Simulation summary

Crystal & System & Functional & Remark & Result \\
\hline
the aqueous cleavage of the Al-N bond of Al(OH)2(H2O)-NHAl(OH)2(H2O) (a cluster model of AlN) by acetic acid & 3 further explicit waters, etchant at 1 mol/L, a path on which the metal first binds the new group & r²SCAN-D4/SMD//B3LYP-D4 & this method missed its lab check; includes the metal's uptake of water; the metal may hold too few waters; forms with a further bridge, which can be much lower, were left out & Gibbs energy of the reactant complex relative to the separated reactants (25 °C) -14.6 kJ/mol; Gibbs energy of the first transition state relative to the separated reactants (Al-O forms, 25 °C) 3.7 kJ/mol; Gibbs energy of the intermediate relative to the separated reactants (with the bond whole and a new group other than water on the metal, 25 °C) -26.2 kJ/mol; Gibbs energy of the second transition state relative to the separated reactants (Al-N breaks and H transfer, 25 °C) 21.3 kJ/mol; Gibbs energy of the product complex relative to the separated reactants (25 °C) -51.4 kJ/mol \\
the aqueous cleavage of the Si-N bond of Si(NH2)3-NHSiH3 (a cluster model of silicon nitride) by HF2⁻ & 3 further explicit waters, etchant at 1 mol/L, associative path & DLPNO-CCSD(T)/CBS//B3LYP-D4 plus ωB97M-V/SMD solvation & this method missed its lab check & Gibbs energy of the reactant complex relative to the separated reactants (25 °C) 25.4 kJ/mol; Gibbs energy of the first transition state relative to the separated reactants (Si-F forms, 25 °C) 35.5 kJ/mol; Gibbs energy of the first intermediate relative to the separated reactants (adduct, 25 °C) -22.7 kJ/mol; Gibbs energy of the second intermediate relative to the separated reactants (adduct, 25 °C) 36.7 kJ/mol; Gibbs energy of the third transition state relative to the separated reactants (H transfer, 25 °C) 45.5 kJ/mol; Gibbs energy of the third intermediate relative to the separated reactants (adduct, 25 °C) 11.7 kJ/mol \\
aqueous-phase oxidation of GeF$_{3}$-SnH$_{3}$ (a cluster representing GeSn) at the Ge-Sn bond by the HO$_{2}$⁻ ion & 3 further explicit waters, etchant at 1 mol/L & LC-ωPBE-D3(BJ)/SMD//B3LYP-D4 & this method missed its lab check & Gibbs energy of the reactant complex relative to the separated reactants (25 °C) 61.8 kJ/mol; Gibbs energy of the product complex relative to the separated reactants (25 °C) -417.8 kJ/mol \\
H$_{3}$PO$_{4}$-assisted hydrolysis of the Si–N bond in the SiCN cluster model Si(CH$_{2}$SiH$_{3}$)(OH)$_{2}$-NHSiH$_{3}$ in aqueous solution & associative pathway, 3 additional explicit waters, etchant concentration 1 mol/L & PBE0-D3(BJ)/SMD//B3LYP-D4 & this method missed its lab check & Gibbs energy of the reactant complex relative to the separated reactants (25 °C) 16.0 kJ/mol; Gibbs energy of the first transition state relative to the separated reactants (Si-O forms, 25 °C) 43.8 kJ/mol; Gibbs energy of the first intermediate relative to the separated reactants (adduct, 25 °C) 27.4 kJ/mol; Gibbs energy of the second intermediate relative to the separated reactants (adduct, 25 °C) 21.6 kJ/mol; Gibbs energy of the third transition state relative to the separated reactants (Si-N breaks, 25 °C) 25.9 kJ/mol; Gibbs energy of the product complex relative to the separated reactants (25 °C) -36.2 kJ/mol \\
aqueous cleavage of the Si-F bond of Si(OH)3-F by water (helped by F⁻) & associative pathway, 3 additional explicit waters, etchant concentration 1 mol/L & ωB97M-V/C-PCM//B3LYP-D4 & this method missed its lab check & Gibbs energy of the reactant complex relative to the separated reactants (25 °C) -4.8 kJ/mol; Gibbs energy of the first transition state relative to the separated reactants (Si-O forms, 25 °C) 30.4 kJ/mol; Gibbs energy of the first intermediate relative to the separated reactants (adduct, 25 °C) 26.2 kJ/mol; Gibbs energy of the second intermediate relative to the separated reactants (adduct, 25 °C) 24.5 kJ/mol; Gibbs energy of the third transition state relative to the separated reactants (Si-F breaks and H transfer, 25 °C) 52.5 kJ/mol; Gibbs energy of the product complex relative to the separated reactants (25 °C) 18.9 kJ/mol \\
the aqueous cleavage of the Al-As bond of AlCl2(H2O)-AsH2 (a cluster model of AlAs) by acid hydrolysis with H3O⁺ & 3 further explicit waters, etchant at 1 mol/L, hydrolysis & ωB97M-V/SMD//B3LYP-D4 & this method missed its lab check; includes the metal's uptake of water; the metal may hold too few waters & Gibbs energy of the reactant complex relative to the separated reactants (25 °C) 22.6 kJ/mol; Gibbs energy of the first transition state relative to the separated reactants (H transfer, 25 °C) 45.3 kJ/mol; Gibbs energy of the intermediate relative to the separated reactants (with the bond whole and no new group other than water on the metal, 25 °C) -61.0 kJ/mol; Gibbs energy of the product complex relative to the separated reactants (25 °C) -75.4 kJ/mol \\
Si–C cleavage reaction Si(OH)$_{3}$–CH$_{3}$ + F⁻ + NH$_{4}$⁺ in water (cluster model of low-k OSG) & 3 more waters included explicitly, 1 mol dm⁻³ etchant with its components already associated, proceeds associatively & LC-ωPBE-D3(BJ)/SMD//B3LYP-D4 & this method missed its lab check & Gibbs energy of the reactant complex relative to the separated reactants (25 °C) 14.8 kJ/mol; Gibbs energy of the first transition state relative to the separated reactants (Si-F forms, 25 °C) 59.1 kJ/mol; Gibbs energy of the intermediate relative to the separated reactants (adduct, 25 °C) 46.5 kJ/mol; Gibbs energy of the second transition state relative to the separated reactants (Si-C breaks and H transfer, 25 °C) 175.5 kJ/mol; Gibbs energy of the product complex relative to the separated reactants (25 °C) -58.5 kJ/mol \\
aqueous oxidation of the Si-C bond of Si(OH)3-CH3 (a cluster model of a low-k organosilicate) by H2O2 with F⁻ & 3 more explicit waters, c(etchant) = 1 mol/L, etchant preassembled, oxidation in multiple steps & ωB97M-V/C-PCM//B3LYP-D4 & this method missed its lab check & Gibbs energy of the reactant complex relative to the separated reactants (25 °C) 2.7 kJ/mol; Gibbs energy of the first transition state relative to the separated reactants (Si-O forms and H transfer, 25 °C) 65.6 kJ/mol; Gibbs energy of the intermediate relative to the separated reactants (adduct, 25 °C) 59.9 kJ/mol; Gibbs energy of the product complex relative to the separated reactants (25 °C) -330.2 kJ/mol \\
aqueous cleavage of the Si-Si bond of SiH(NH2)2-SiH3 (a cluster model of silicon-rich nitride) by HF2⁻ & associative pathway, 3 additional explicit waters, etchant concentration 1 mol/L & ωB97M-V/C-PCM//B3LYP-D4 & this method missed its lab check & Gibbs energy of the reactant complex relative to the separated reactants (25 °C) 49.4 kJ/mol; Gibbs energy of the first intermediate relative to the separated reactants (adduct, 25 °C) -17.1 kJ/mol; Gibbs energy of the second transition state relative to the separated reactants (Si-F forms, 25 °C) 36.8 kJ/mol; Gibbs energy of the second intermediate relative to the separated reactants (adduct, 25 °C) -0.4 kJ/mol; Gibbs energy of the third transition state relative to the separated reactants (Si-Si breaks, 25 °C) 22.6 kJ/mol; Gibbs energy of the third intermediate relative to the separated reactants (with the bond broken and a new group on the center, 25 °C) -27.1 kJ/mol \\
cleavage of the Si–O bond in the Zr silicate model cluster Si(OH)$_{3}$-OZr(OH)$_{3}$ by aqueous H$_{3}$PO$_{4}$ & associative pathway, 3 additional explicit waters, etchant concentration 1 mol/L & PBE0-D3(BJ)/SMD//B3LYP-D4 & this method missed its lab check; includes the metal's uptake of water; the metal may hold too few waters; forms with a further bridge, which can be much lower, were left out & Gibbs energy of the reactant complex relative to the separated reactants (25 °C) -53.5 kJ/mol; Gibbs energy of the first transition state relative to the separated reactants (Si-O forms, 25 °C) 9.0 kJ/mol; Gibbs energy of the intermediate relative to the separated reactants (adduct, 25 °C) 5.2 kJ/mol; Gibbs energy of the second transition state relative to the separated reactants (Si-O breaks, 25 °C) 21.0 kJ/mol; Gibbs energy of the product complex relative to the separated reactants (25 °C) -14.0 kJ/mol \\
Ge–H bond scission by HF$_{2}$⁻(aq) in the SiGe model cluster Ge(SiH$_{3}$)$_{2}$(OH)–H & direct mechanism with no adduct intermediate, 3 additional explicit waters, etchant concentration 1 mol/L & r²SCAN-D4/SMD//B3LYP-D4 & this method missed its lab check & Gibbs energy of the reactant complex relative to the separated reactants (25 °C) 15.8 kJ/mol; Gibbs energy of the transition state relative to the separated reactants (Ge-F forms, Ge-H breaks and H transfer, 25 °C) 94.1 kJ/mol; Gibbs energy of the product complex relative to the separated reactants (25 °C) -9.1 kJ/mol \\
Ge–Si oxidation by Cl$_{2}$(aq) in SiGe modeled as the Ge(SiH$_{3}$)(OH)$_{2}$-SiH$_{3}$ cluster & microsolvated by 3 additional waters, 1 mol/L etchant, concerted oxidation & LC-ωPBE-D3(BJ)/SMD//B3LYP-D4 & this method missed its lab check & Gibbs energy of the reactant complex relative to the separated reactants (25 °C) 15.8 kJ/mol; Gibbs energy of the transition state relative to the separated reactants (Ge-Cl forms, Si-Cl forms, Ge-Si breaks and Cl-Cl breaks, 25 °C) 92.4 kJ/mol; Gibbs energy of the product complex relative to the separated reactants (25 °C) -359.7 kJ/mol \\
aqueous cleavage of the Si-O bond of Si(C2H5)(OH)2-OSiH3 (a cluster model of a low-k film or a silane's monolayer) by acid hydrolysis with H3O⁺ & associative pathway, 3 additional explicit waters, etchant concentration 1 mol/L & r²SCAN-D4/SMD//B3LYP-D4 & this method missed its lab check; probably too high, as the hydronium must stay beside the bond & Gibbs energy of the reactant complex relative to the separated reactants (25 °C) 26.5 kJ/mol; Gibbs energy of the first transition state relative to the separated reactants (Si-O forms and 2 H transfers, 25 °C) 88.4 kJ/mol; Gibbs energy of the intermediate relative to the separated reactants (adduct, 25 °C) 87.9 kJ/mol; Gibbs energy of the second transition state relative to the separated reactants (Si-O breaks and H transfer, 25 °C) 86.2 kJ/mol; Gibbs energy of the product complex relative to the separated reactants (25 °C) 46.5 kJ/mol \\
the aqueous cleavage of the Si-N bond of Si(NH2)3-N(SiH3)2 (a cluster model of silicon nitride) by water & 3 further explicit waters, in pure water, associative path & ωB97M-V/SMD//B3LYP-D4 & this method missed its lab check & Gibbs energy of the reactant complex relative to the separated reactants (25 °C) 14.3 kJ/mol; Gibbs energy of the first transition state relative to the separated reactants (Si-O forms, 25 °C) 83.7 kJ/mol; Gibbs energy of the first intermediate relative to the separated reactants (adduct, 25 °C) 1.0 kJ/mol; Gibbs energy of the second intermediate relative to the separated reactants (adduct, 25 °C) 56.6 kJ/mol; Gibbs energy of the third transition state relative to the separated reactants (Si-N breaks, 25 °C) 64.7 kJ/mol; Gibbs energy of the product complex relative to the separated reactants (25 °C) -43.6 kJ/mol \\
reaction in which HO$_{2}$⁻ in water oxidizes the silicon–silicon bond of the Si model cluster Si(OH)$_{3}$-SiH$_{3}$ & multi-step oxidation in 1 M etchant, no added explicit water molecules & ωB97M-V/C-PCM//B3LYP-D4 & this method missed its lab check; with so few waters the separated reactants lie too high, so the etchant seems too reactive & Gibbs energy of the reactant complex relative to the separated reactants (25 °C) -51.5 kJ/mol; Gibbs energy of the first transition state relative to the separated reactants (Si-O forms and H transfer, 25 °C) -21.4 kJ/mol; Gibbs energy of the intermediate relative to the separated reactants (adduct, 25 °C) -56.2 kJ/mol; Gibbs energy of the second transition state relative to the separated reactants (Si-O forms, Si-Si breaks, O-O breaks and H transfer, 25 °C) -31.5 kJ/mol; Gibbs energy of the product complex relative to the separated reactants (25 °C) -592.4 kJ/mol \\
Si-O scission by HF$_{2}$⁻(aq) in Si(OH)$_{3}$-OTi(OH)$_{3}$ (Ti silicate cluster) & associative pathway, 3 additional explicit waters, etchant concentration 1 mol/L & LC-ωPBE-D3(BJ)/SMD//B3LYP-D4 & this method missed its lab check; includes the metal's uptake of water; the metal may hold too few waters; forms with a further bridge, which can be much lower, were left out & Gibbs energy of the reactant complex relative to the separated reactants (25 °C) -0.8 kJ/mol; Gibbs energy of the first transition state relative to the separated reactants (Si-F forms and H transfer, 25 °C) 51.1 kJ/mol; Gibbs energy of the intermediate relative to the separated reactants (adduct, 25 °C) 23.9 kJ/mol; Gibbs energy of the second transition state relative to the separated reactants (Si-O breaks, 25 °C) 39.9 kJ/mol; Gibbs energy of the product complex relative to the separated reactants (25 °C) 11.6 kJ/mol \\
aqueous cleavage of the Si-H bond of Si(AsH2)(SiH3)(OH)-H (a cluster model of silicon with arsenic) by OH⁻ & associative pathway, 3 additional explicit waters, etchant concentration 1 mol/L & ωB97M-V/C-PCM//B3LYP-D4 & this method missed its lab check & Gibbs energy of the reactant complex relative to the separated reactants (25 °C) -16.6 kJ/mol; Gibbs energy of the first transition state relative to the separated reactants (Si-O forms, 25 °C) 32.6 kJ/mol; Gibbs energy of the first intermediate relative to the separated reactants (adduct, 25 °C) -15.8 kJ/mol; Gibbs energy of the second transition state relative to the separated reactants (Si-H breaks, 25 °C) 32.6 kJ/mol; Gibbs energy of the second intermediate relative to the separated reactants (with the bond broken and a new group on the center, 25 °C) 13.9 kJ/mol; Gibbs energy of the product complex relative to the separated reactants (25 °C) -98.0 kJ/mol \\
the aqueous cleavage of the Ti-O bond of Ti(OH)3-OSi(OH)3 (a cluster model of a silicate of Ti) by HF & 3 further explicit waters, etchant at 1 mol/L, a path on which the metal first binds the new group & LC-ωPBE-D3(BJ)/SMD//B3LYP-D4 & this method missed its lab check; includes the metal's uptake of water; the metal may hold too few waters; forms with a further bridge, which can be much lower, were left out & Gibbs energy of the reactant complex relative to the separated reactants (25 °C) 12.1 kJ/mol; Gibbs energy of the first transition state relative to the separated reactants (Ti-F forms and H transfer, 25 °C) 18.1 kJ/mol; Gibbs energy of the first intermediate relative to the separated reactants (with the bond whole and a new group other than water on the metal, 25 °C) -26.9 kJ/mol; Gibbs energy of the second transition state relative to the separated reactants (H transfer, 25 °C) 1.3 kJ/mol; Gibbs energy of the second intermediate relative to the separated reactants (with the bond whole and a new group other than water on the metal, 25 °C) -3.2 kJ/mol; Gibbs energy of the third transition state relative to the separated reactants (Ti-O breaks, 25 °C) 6.3 kJ/mol \\
the aqueous oxidation of the Si-Si bond of SiH-Si under the dimer of a nine-atom cage cut from Si(100) and capped with H (a cluster model of silicon) by H2O2 & 3 further explicit waters, etchant at 1 mol/L, multistep oxidation & LC-ωPBE-D3(BJ)/SMD//B3LYP-D4 & this method missed its lab check & Gibbs energy of the reactant complex relative to the separated reactants (25 °C) 27.6 kJ/mol; Gibbs energy of the intermediate relative to the separated reactants (with the bond whole, 25 °C) 104.9 kJ/mol; Gibbs energy of the second transition state relative to the separated reactants (Si-O forms, Si-Si breaks, O-O breaks and 2 H transfers, 25 °C) 156.1 kJ/mol; Gibbs energy of the product complex relative to the separated reactants (25 °C) -442.6 kJ/mol \\
the aqueous cleavage of the Si-N bond of Si(NHSiH3)2(OH)-NHSiH3 (a cluster model of silicon nitride) by water (helped by H3PO4) & 3 further explicit waters, etchant at 1 mol/L, associative path & ωB97M-V/C-PCM//B3LYP-D4 & this method missed its lab check & Gibbs energy of the reactant complex relative to the separated reactants (25 °C) 40.8 kJ/mol; Gibbs energy of the first transition state relative to the separated reactants (Si-O forms, 25 °C) 48.4 kJ/mol; Gibbs energy of the first intermediate relative to the separated reactants (adduct, 25 °C) 32.6 kJ/mol; Gibbs energy of the second transition state relative to the separated reactants (H transfer, 25 °C) 43.9 kJ/mol; Gibbs energy of the second intermediate relative to the separated reactants (adduct, 25 °C) 18.2 kJ/mol; Gibbs energy of the third transition state relative to the separated reactants (Si-O forms, 25 °C) 65.9 kJ/mol \\
bond-cleaving attack of HF, accompanied by H$_{3}$PO$_{4}$, on the Si–N bond of the Si3N4 cluster model Si(NH$_{2}$)$_{3}$-NHSiH$_{3}$ in water & 3 more waters included explicitly, 1 mol dm⁻³ etchant with its components already associated, proceeds associatively & PBE0-D3(BJ)/SMD//B3LYP-D4 & this method missed its lab check & Gibbs energy of the reactant complex relative to the separated reactants (25 °C) -24.3 kJ/mol; Gibbs energy of the first intermediate relative to the separated reactants (adduct, 25 °C) -86.0 kJ/mol; Gibbs energy of the second intermediate relative to the separated reactants (adduct, 25 °C) -79.2 kJ/mol; Gibbs energy of the third transition state relative to the separated reactants (Si-O forms, 25 °C) -51.0 kJ/mol; Gibbs energy of the third intermediate relative to the separated reactants (adduct, 25 °C) -92.6 kJ/mol; Gibbs energy of the fourth intermediate relative to the separated reactants (adduct, 25 °C) -126.1 kJ/mol \\
the aqueous cleavage of the Al-O bond of Al(OH)2(H2O)-OAl(OH)2(H2O) (a cluster model of Al2O3) by H3PO4 & 3 further explicit waters, etchant at 1 mol/L, a path on which the metal first binds the new group & LC-ωPBE-D3(BJ)/SMD//B3LYP-D4 & this method missed its lab check; includes the metal's uptake of water; the metal may hold too few waters; forms with a further bridge, which can be much lower, were left out & Gibbs energy of the reactant complex relative to the separated reactants (25 °C) -14.7 kJ/mol; Gibbs energy of the first transition state relative to the separated reactants (Al-O forms, 25 °C) 6.8 kJ/mol; Gibbs energy of the intermediate relative to the separated reactants (with the bond whole and a new group other than water on the metal, 25 °C) -60.4 kJ/mol; Gibbs energy of the second transition state relative to the separated reactants (Al-O breaks, 25 °C) -9.6 kJ/mol; Gibbs energy of the product complex relative to the separated reactants (25 °C) -38.2 kJ/mol \\
H$_{3}$O⁺-promoted hydrolysis of the Si–N bond of the Si3N4 model cluster Si(NH$_{2}$)F$_{2}$-NHSiH$_{3}$ in water & associative pathway, 3 additional explicit waters, etchant concentration 1 mol/L & DLPNO-CCSD(T)/CBS//B3LYP-D4 plus ωB97M-V/SMD solvation & this method missed its lab check & Gibbs energy of the reactant complex relative to the separated reactants (25 °C) 28.8 kJ/mol; Gibbs energy of the first transition state relative to the separated reactants (Si-O forms, 25 °C) 35.1 kJ/mol; Gibbs energy of the first intermediate relative to the separated reactants (adduct, 25 °C) -8.0 kJ/mol; Gibbs energy of the second intermediate relative to the separated reactants (adduct, 25 °C) -4.6 kJ/mol; Gibbs energy of the third transition state relative to the separated reactants (2 H transfers, 25 °C) 3.7 kJ/mol; Gibbs energy of the third intermediate relative to the separated reactants (adduct, 25 °C) -39.2 kJ/mol \\
Si-O bond-breaking step in wet etching of SiO$_{2}$ (modeled by the SiF$_{3}$-OSi(OH)F$_{2}$ cluster) by liquid water & +3 explicit H2O, pure H2O, associative & ωB97M-V/C-PCM//B3LYP-D4 & this method missed its lab check & Gibbs energy of the reactant complex relative to the separated reactants (25 °C) 14.6 kJ/mol; Gibbs energy of the first intermediate relative to the separated reactants (adduct, 25 °C) 3.2 kJ/mol; Gibbs energy of the second transition state relative to the separated reactants (H transfer, 25 °C) 12.2 kJ/mol; Gibbs energy of the second intermediate relative to the separated reactants (adduct, 25 °C) 7.5 kJ/mol; Gibbs energy of the third transition state relative to the separated reactants (Si-O breaks and H transfer, 25 °C) 24.3 kJ/mol; Gibbs energy of the product complex relative to the separated reactants (25 °C) 22.9 kJ/mol \\
oxidation of the Ge–Ge bond in the Ge model cluster GeH(GeH$_{3}$)(OH)-GeH$_{3}$ by aqueous H$_{2}$O$_{2}$ & stepwise oxidative pathway, 1 M etchant, 3 added explicit waters & ωB97M-V/SMD//B3LYP-D4 & this method missed its lab check & Gibbs energy of the reactant complex relative to the separated reactants (25 °C) 21.3 kJ/mol; Gibbs energy of the first transition state relative to the separated reactants (Ge-O forms and 2 H transfers, 25 °C) 107.6 kJ/mol; Gibbs energy of the intermediate relative to the separated reactants (adduct, 25 °C) 99.4 kJ/mol; Gibbs energy of the second transition state relative to the separated reactants (Ge-O forms, Ge-Ge breaks and O-O breaks, 25 °C) 150.3 kJ/mol; Gibbs energy of the product complex relative to the separated reactants (25 °C) -356.4 kJ/mol \\
aqueous cleavage of the Si-O bond of Si(CH3)(OH)2-OSiH3 (a cluster model of a low-k organosilicate) by HF with acetic acid & 3 more waters included explicitly, 1 mol dm⁻³ etchant with its components already associated, proceeds associatively & ωB97M-V/SMD//B3LYP-D4 & this method missed its lab check & Gibbs energy of the reactant complex relative to the separated reactants (25 °C) 19.2 kJ/mol; Gibbs energy of the first transition state relative to the separated reactants (Si-F forms, 25 °C) 59.0 kJ/mol; Gibbs energy of the first intermediate relative to the separated reactants (adduct, 25 °C) 49.7 kJ/mol; Gibbs energy of the second intermediate relative to the separated reactants (adduct, 25 °C) 24.8 kJ/mol; Gibbs energy of the third transition state relative to the separated reactants (Si-O breaks and 2 H transfers, 25 °C) 55.1 kJ/mol; Gibbs energy of the product complex relative to the separated reactants (25 °C) 7.7 kJ/mol \\
the aqueous cleavage of the Si-O bond of SiH(OSiH3)2-OSiH3 (a cluster model of hydrogen silsesquioxane) by HF2⁻ & 3 further explicit waters, etchant at 1 mol/L & r²SCAN-D4/SMD//B3LYP-D4 & this method missed its lab check & Gibbs energy of the reactant complex relative to the separated reactants (25 °C) 34.4 kJ/mol; Gibbs energy of the product complex relative to the separated reactants (25 °C) 10.6 kJ/mol \\
acid hydrolysis of the Si–N bond of Si(NH$_{2}$)$_{2}$-NH in the Si(NH$_{2}$)$_{2}$NH(SiH$_{2}$NH)$_{2}$ ring (silicon nitride cluster model) with H$_{3}$O⁺ in aqueous solution & associative pathway, 3 additional explicit waters, etchant concentration 1 mol/L & ωB97M-V/SMD//B3LYP-D4 & this method missed its lab check & Gibbs energy of the reactant complex relative to the separated reactants (25 °C) -19.9 kJ/mol; Gibbs energy of the first transition state relative to the separated reactants (Si-O forms, 25 °C) 6.0 kJ/mol; Gibbs energy of the first intermediate relative to the separated reactants (adduct, 25 °C) -7.1 kJ/mol; Gibbs energy of the second transition state relative to the separated reactants (2 H transfers, 25 °C) 17.1 kJ/mol; Gibbs energy of the second intermediate relative to the separated reactants (adduct, 25 °C) -13.3 kJ/mol; Gibbs energy of the third transition state relative to the separated reactants (2 H transfers, 25 °C) 14.4 kJ/mol \\
Si-O bond breaking by the HF/H$_{3}$O⁺ pair in the water-solvated Si(CH$_{3}$)(OH)$_{2}$-OSi(OH)$_{3}$ cluster model of a low-dielectric-constant organosilicate & 3 more waters included explicitly, 1 mol dm⁻³ etchant with its components already associated, proceeds associatively & ωB97M-V/SMD//B3LYP-D4 & this method missed its lab check & Gibbs energy of the reactant complex relative to the separated reactants (25 °C) 18.5 kJ/mol; Gibbs energy of the first transition state relative to the separated reactants (Si-F forms and 2 H transfers, 25 °C) 53.9 kJ/mol; Gibbs energy of the first intermediate relative to the separated reactants (adduct, 25 °C) 21.5 kJ/mol; Gibbs energy of the second transition state relative to the separated reactants (H transfer, 25 °C) 48.5 kJ/mol; Gibbs energy of the second intermediate relative to the separated reactants (adduct, 25 °C) 44.1 kJ/mol; Gibbs energy of the third intermediate relative to the separated reactants (adduct, 25 °C) 37.1 kJ/mol \\
the aqueous cleavage of the Si-N bond of Si(OH)3-NHSiH3 (a cluster model of silicon nitride) by HF with acetic acid & 3 further explicit waters, etchant at 1 mol/L, its parts already together, associative path & r²SCAN-D4/SMD//B3LYP-D4 & this method missed its lab check & Gibbs energy of the reactant complex relative to the separated reactants (25 °C) 15.3 kJ/mol; Gibbs energy of the first transition state relative to the separated reactants (Si-F forms, 25 °C) 30.0 kJ/mol; Gibbs energy of the intermediate relative to the separated reactants (adduct, 25 °C) -13.0 kJ/mol; Gibbs energy of the second transition state relative to the separated reactants (Si-N breaks, 25 °C) -5.9 kJ/mol; Gibbs energy of the product complex relative to the separated reactants (25 °C) -50.9 kJ/mol \\
HF-induced splitting of Si(OH)$_{3}$-N(CH$_{3}$)$_{2}$ (SiCN model cluster) at its Si–N bond with H$_{3}$O⁺ as co-reactant under aqueous conditions & 3 more waters included explicitly, 1 mol dm⁻³ etchant with its components already associated, proceeds associatively & ωB97M-V/C-PCM//B3LYP-D4 & this method missed its lab check & Gibbs energy of the reactant complex relative to the separated reactants (25 °C) -47.8 kJ/mol; Gibbs energy of the first transition state relative to the separated reactants (Si-F forms and H transfer, 25 °C) -26.0 kJ/mol; Gibbs energy of the intermediate relative to the separated reactants (adduct, 25 °C) -67.7 kJ/mol; Gibbs energy of the second transition state relative to the separated reactants (Si-N breaks and H transfer, 25 °C) -29.0 kJ/mol; Gibbs energy of the product complex relative to the separated reactants (25 °C) -139.8 kJ/mol \\
HF$_{2}$⁻-mediated Ge–Si bond scission in the SiGe model cluster Ge(SiH$_{3}$)(OH)$_{2}$-SiH$_{3}$ in water & associative pathway, 2 additional explicit waters, etchant concentration 1 mol/L & ωB97M-V/C-PCM//B3LYP-D4 & this method missed its lab check & Gibbs energy of the reactant complex relative to the separated reactants (25 °C) 13.1 kJ/mol; Gibbs energy of the first transition state relative to the separated reactants (Ge-F forms and 3 H transfers, 25 °C) 59.7 kJ/mol; Gibbs energy of the intermediate relative to the separated reactants (adduct, 25 °C) 32.1 kJ/mol; Gibbs energy of the second transition state relative to the separated reactants (Ge-Si breaks and 2 H transfers, 25 °C) 129.2 kJ/mol; Gibbs energy of the product complex relative to the separated reactants (25 °C) -34.6 kJ/mol \\